At the r²SCAN level, Heusler InCu₂Lu (structure optimized with r2SCAN) shows a resistivity–mean free path product, constant-λ approximation of 13.7 ×10⁻¹⁶ Ω m².
According to r²SCAN, MgCu4In [F-43m] (remark: not checked against measurements) has a resistivity–mean free path product, constant-λ approximation of 8.60 ×10⁻¹⁶ Ω m².
According to GGA-PBEsol, Rh₇Sc₄Ge₆ [Im3̄m] (structure optimized with r2SCAN) has a resistivity–mean free path product, constant-λ approximation of 20.1 ×10⁻¹⁶ Ω m².
At the LAK level, alpha-Pt₂Si (remark: not checked against measurements) shows a ρ₀λ product along a (constant mean free path approximation) of 17.1 ×10⁻¹⁶ Ω m², a resistivity–mean free path product for transport along c, constant-λ approximation of 6.29 ×10⁻¹⁶ Ω m² and a (ρ₀λ)_avg, average over transport directions, constant mean free path of 10.9 ×10⁻¹⁶ Ω m².
According to r²SCAN, Al₁₃Ba₇ [P3̄m1] (structure optimized with r2SCAN) has a ρ₀λ product along a (constant mean free path approximation) of 25.0 ×10⁻¹⁶ Ω m², a resistivity–mean free path product for transport along c, constant-λ approximation of 80.0 ×10⁻¹⁶ Ω m² and a ρ×λ figure of merit (constant mean free path, from the isotropic average of the conductivity tensor) of 32.4 ×10⁻¹⁶ Ω m².
At the r²SCAN + SOC level, SrAg2 [Imma] (r2SCAN structure, axes a < b < c) shows a ρ₀λ product along a (constant mean free path approximation) of 15.7 ×10⁻¹⁶ Ω m², a ρ₀λ product along b (constant mean free path approximation) of 23.1 ×10⁻¹⁶ Ω m², a resistivity–mean free path product for transport along c, constant-λ approximation of 18.7 ×10⁻¹⁶ Ω m² and a ρ×λ figure of merit (constant mean free path, from the isotropic average of the conductivity tensor) of 18.7 ×10⁻¹⁶ Ω m².
At the GGA-PBEsol level, pyrite-type PtSb₂ (structure optimized with r2SCAN) (remark: it has a gap, or nearly one, in some functional, so may be no metal) shows a resistivity–mean free path product, constant-λ approximation of 141 ×10⁻¹⁶ Ω m².
According to GGA-PBEsol, Zr₂Mg [R3̄m] (structure optimized with r2SCAN) has a ρ₀λ product along a (constant mean free path approximation) of 14.3 ×10⁻¹⁶ Ω m², a resistivity–mean free path product for transport along c, constant-λ approximation of 55.9 ×10⁻¹⁶ Ω m² and a ρ×λ figure of merit (constant mean free path, from the isotropic average of the conductivity tensor) of 19.0 ×10⁻¹⁶ Ω m².
At the r²SCAN level, NiYSi₃ [Cmmm] (r²SCAN meta-GGA geometry, axes labelled b, c, a from longest to shortest) shows a ρ₀λ product along a (constant mean free path approximation) of 14.9 ×10⁻¹⁶ Ω m², a ρ₀λ product along b (constant mean free path approximation) of 49.3 ×10⁻¹⁶ Ω m², a resistivity–mean free path product for transport along c, constant-λ approximation of 16.2 ×10⁻¹⁶ Ω m² and a ρ×λ figure of merit (constant mean free path, from the isotropic average of the conductivity tensor) of 20.1 ×10⁻¹⁶ Ω m².
According to r²SCAN, SnGa₅Ba₅ [P6̄m2] (structure optimized with r2SCAN) has a ρ₀λ product along a (constant mean free path approximation) of 35.9 ×10⁻¹⁶ Ω m², a resistivity–mean free path product for transport along c, constant-λ approximation of 43.9 ×10⁻¹⁶ Ω m² and a ρ×λ figure of merit (constant mean free path, from the isotropic average of the conductivity tensor) of 38.2 ×10⁻¹⁶ Ω m².
According to r²SCAN, HgCs [P1̄] (crystal structure from r²SCAN, cell edges a, b, c in order of increasing length) has a ρ×λ figure of merit (constant mean free path, from the isotropic average of the conductivity tensor) of 46.2 ×10⁻¹⁶ Ω m².
According to r²SCAN, filled skutterudite Ru₄LaSb₁₂ (structure optimized with r2SCAN) has a resistivity–mean free path product, constant-λ approximation of 37.7 ×10⁻¹⁶ Ω m².
At the GGA-PBEsol level, Cu₂SrSi₂ [I4/mmm] (structure optimized with r2SCAN) shows a ρ₀λ product along a (constant mean free path approximation) of 14.1 ×10⁻¹⁶ Ω m², a resistivity–mean free path product for transport along c, constant-λ approximation of 10.1 ×10⁻¹⁶ Ω m² and a ρ×λ figure of merit (constant mean free path, from the isotropic average of the conductivity tensor) of 12.5 ×10⁻¹⁶ Ω m².
At the LAK level, Re₂Sc [P6₃/mmc] (structure optimized with r2SCAN) shows a ρ₀λ product along a (constant mean free path approximation) of 15.1 ×10⁻¹⁶ Ω m², a resistivity–mean free path product for transport along c, constant-λ approximation of 10.3 ×10⁻¹⁶ Ω m² and a ρ×λ figure of merit (constant mean free path, from the isotropic average of the conductivity tensor) of 13.1 ×10⁻¹⁶ Ω m².
At the RPBE level, ZrCo3B2 [P6/mmm] (remark: not checked against measurements; the lattice has imaginary phonons at 295 K in one or more functionals) shows a ρ₀λ product along a (constant mean free path approximation) of 23.1 ×10⁻¹⁶ Ω m², a resistivity–mean free path product for transport along c, constant-λ approximation of 4.80 ×10⁻¹⁶ Ω m² and a (ρ₀λ)_avg, average over transport directions, constant mean free path of 10.2 ×10⁻¹⁶ Ω m².
According to HSE, NiAsSe [P2₁3] (structure optimized with r2SCAN) has a resistivity–mean free path product, constant-λ approximation of 16.7 ×10⁻¹⁶ Ω m².
According to LAK, Ta5B6 [Cmmm] (r2SCAN structure, axes a < c < b) has a ρ₀λ product along a (constant mean free path approximation) of 11.9 ×10⁻¹⁶ Ω m², a ρ₀λ product along b (constant mean free path approximation) of 13.2 ×10⁻¹⁶ Ω m², a resistivity–mean free path product for transport along c, constant-λ approximation of 13.8 ×10⁻¹⁶ Ω m² and a ρ×λ figure of merit (constant mean free path, from the isotropic average of the conductivity tensor) of 12.9 ×10⁻¹⁶ Ω m².
At the LAK level, Cu₄Y₃Ge₄ [Immm] (crystal structure from r²SCAN, cell edges a, b, c in order of increasing length) shows a ρ₀λ product along a (constant mean free path approximation) of 22.3 ×10⁻¹⁶ Ω m², a ρ₀λ product along b (constant mean free path approximation) of 32.2 ×10⁻¹⁶ Ω m², a resistivity–mean free path product for transport along c, constant-λ approximation of 46.1 ×10⁻¹⁶ Ω m² and a ρ×λ figure of merit (constant mean free path, from the isotropic average of the conductivity tensor) of 30.7 ×10⁻¹⁶ Ω m².
According to LAK, ZrGeSb [P4/nmm] (structure optimized with r2SCAN) has a ρ₀λ product along a (constant mean free path approximation) of 13.8 ×10⁻¹⁶ Ω m², a resistivity–mean free path product for transport along c, constant-λ approximation of 61.5 ×10⁻¹⁶ Ω m² and a ρ×λ figure of merit (constant mean free path, from the isotropic average of the conductivity tensor) of 18.6 ×10⁻¹⁶ Ω m².
At the GGA-PBEsol level, CuAu-type BiNa (structure optimized with r2SCAN) (remark: without dispersion, so weakly bound layers or chains may lie too far apart; the lattice has imaginary phonons at 295 K in one or more functionals) shows a ρ₀λ product along a (constant mean free path approximation) of 9.67 ×10⁻¹⁶ Ω m², a resistivity–mean free path product for transport along c, constant-λ approximation of 32.8 ×10⁻¹⁶ Ω m² and a ρ×λ figure of merit (constant mean free path, from the isotropic average of the conductivity tensor) of 12.6 ×10⁻¹⁶ Ω m².
At the HSE level, SnNi₂Zr₂ [P4₂/mnm] (structure optimized with r2SCAN) shows a ρ₀λ product along a (constant mean free path approximation) of 37.5 ×10⁻¹⁶ Ω m², a resistivity–mean free path product for transport along c, constant-λ approximation of 21.0 ×10⁻¹⁶ Ω m² and a ρ×λ figure of merit (constant mean free path, from the isotropic average of the conductivity tensor) of 29.7 ×10⁻¹⁶ Ω m².
At the GGA-PBEsol level, Ir₂Lu₃Ge₃ [Cmcm] (crystal structure from r²SCAN, cell edges a, b, c in order of increasing length) shows a ρ₀λ product along a (constant mean free path approximation) of 16.7 ×10⁻¹⁶ Ω m², a ρ₀λ product along b (constant mean free path approximation) of 32.7 ×10⁻¹⁶ Ω m², a resistivity–mean free path product for transport along c, constant-λ approximation of 29.0 ×10⁻¹⁶ Ω m² and a ρ×λ figure of merit (constant mean free path, from the isotropic average of the conductivity tensor) of 24.0 ×10⁻¹⁶ Ω m².
According to r²SCAN + SOC, Bi₂CuZr₆ [P6̄2m] (structure optimized with r2SCAN) has a ρ₀λ product along a (constant mean free path approximation) of 49.1 ×10⁻¹⁶ Ω m², a resistivity–mean free path product for transport along c, constant-λ approximation of 8.86 ×10⁻¹⁶ Ω m² and a ρ×λ figure of merit (constant mean free path, from the isotropic average of the conductivity tensor) of 19.5 ×10⁻¹⁶ Ω m².
According to LAK, AuTe₂Cl [Cmcm] (r²SCAN meta-GGA geometry, axes labelled b, c, a from longest to shortest) (remark: without dispersion, so weakly bound layers or chains may lie too far apart; its Fermi surface is small, so slight doping could change this greatly) has a ρ₀λ product along a (constant mean free path approximation) of 163 ×10⁻¹⁶ Ω m², a ρ₀λ product along b (constant mean free path approximation) of 4750 ×10⁻¹⁶ Ω m², a resistivity–mean free path product for transport along c, constant-λ approximation of 221 ×10⁻¹⁶ Ω m² and a ρ×λ figure of merit (constant mean free path, from the isotropic average of the conductivity tensor) of 276 ×10⁻¹⁶ Ω m².